DFT results

PbSiO<sub>3</sub> (Pm-3m) (in the unit cell of PbGeO<sub>3</sub>) was studied in DFT-LDA, where its shear modulus (Hill average) equals 91.54 GPa, its Young's modulus (Hill average) equals 226.2 GPa, its elastic constant C11 equals 188.1 GPa, its elastic constant C12 equals 119.7 GPa and its elastic constant C44 equals 172.5 GPa. In experiments on unstrained PbSiO3 (amorphous), the Young's modulus is 44.08 GPa.
Sc5AlN6 (P-6m2) was studied in r2SCAN+rVV10, where its bulk modulus equals 178 GPa.
Within DFT (PBE), SrPdO<sub>2</sub> (P4/mmm) (in the unit cell of BaPdO<sub>2</sub>) is found to have an elastic constant C33 of 86.60 GPa, an elastic constant C44 of 17.10 GPa, a Poisson's ratio (Hill average) of 0.282, a longitudinal speed of sound in a polycrystal of 4.359 km/s, a transverse speed of sound in a polycrystal of 2.402 km/s and an elastic Debye temperature of 311.4 K.
Within PBE+D3(BJ), ordered Al<sub>0.25</sub>Ga<sub>0.75</sub>P (P-43m) (biaxial ε<sub>∥</sub> = -3%, (001) plane) is found to have a calculated band gap of 1.35 eV.